Calculated properties

When a surface Pd atom (bonded to 9 Pd, and to 2 C of the adsorbate; 0.1 Å above the adsorbate-free surface's top heavy atom) beside intact adsorbed acetylacetone (enol) on Pd(111) (clean surface) (coverage 0.95 × 10¹⁴ cm⁻²) is calculated with PBEsol ΔSCF on r2SCAN+rVV10 geometries (remark: its lab check passed, but had no case like this), the BE(Pd 3d5/2) relative to the Fermi edge with single-line experimental calibration is 335.68 eV and the Pd 3d5/2 binding energy shift relative to the substrate peak is 0.59 eV.